Simulation summary

r2SCAN meta-GGA run on rhombohedral Pt2RhRu (R3m, #160) finished: imaginary part of the interband dielectric function at 3 eV = 15, imaginary part of the interband dielectric function at 5 eV = 4.5
r2SCAN meta-GGA run on monoclinic Ir2Ca2Ge2B (C2/m, #12) finished: imaginary part of the interband dielectric function at 3 eV = 13, imaginary part of the interband dielectric function at 5 eV = 7.9
r2SCAN meta-GGA run on tetragonal Al6CrZr (P4/mmm, #123) finished: imaginary part of the interband dielectric function at 3 eV = 24, imaginary part of the interband dielectric function at 5 eV = 13
r2SCAN meta-GGA run on tetragonal GaAgMg (I4mm, #107) finished: imaginary part of the interband dielectric function at 3 eV = 13, imaginary part of the interband dielectric function at 5 eV = 2.2
r2SCAN meta-GGA run on cubic IrRhMgY (F-43m, #216) finished: imaginary part of the interband dielectric function at 0.5 eV = 59, imaginary part of the interband dielectric function at 0.75 eV = 29, imaginary part of the interband dielectric function at 1 eV = 29, imaginary part of the interband dielectric function at 1.25 eV = 27, imaginary part of the interband dielectric function at 1.5 eV = 19, imaginary part of the interband dielectric function at 2 eV = 12
r2SCAN meta-GGA run on orthorhombic AlZn2NiLa (Imm2, #44) finished: imaginary part of the interband dielectric function at 3 eV = 9.4, imaginary part of the interband dielectric function at 5 eV = 6.3
r2SCAN meta-GGA run on hexagonal Ni6NbHf (P-6m2, #187) finished: imaginary part of the interband dielectric function at 3 eV = 17, imaginary part of the interband dielectric function at 5 eV = 9.8
r2SCAN meta-GGA run on tetragonal In2PtIr (P4/mmm, #123) finished: imaginary part of the interband dielectric function at 3 eV = 12, imaginary part of the interband dielectric function at 5 eV = 8.3
r2SCAN meta-GGA run on tetragonal ordered Ba0.5Ca0.5RhN (P-4m2, #115) finished: imaginary part of the interband dielectric function at 3 eV = 7.5, imaginary part of the interband dielectric function at 5 eV = 3.4
r2SCAN meta-GGA run on triclinic In2Zn2Ag3 (P-1, #2) finished: imaginary part of the interband dielectric function at 3 eV = 8.4, imaginary part of the interband dielectric function at 5 eV = 2.2
r2SCAN meta-GGA run on tetragonal Al2Ru2Sc (P4/mbm, #127) finished: imaginary part of the interband dielectric function at 3 eV = 15, imaginary part of the interband dielectric function at 5 eV = 7.5
r2SCAN meta-GGA run on rhombohedral Al3ScLa2 (R-3m, #166) finished: imaginary part of the interband dielectric function at 0.5 eV = 63, imaginary part of the interband dielectric function at 0.75 eV = 71, imaginary part of the interband dielectric function at 1 eV = 45, imaginary part of the interband dielectric function at 1.25 eV = 37, imaginary part of the interband dielectric function at 1.5 eV = 33, imaginary part of the interband dielectric function at 2 eV = 21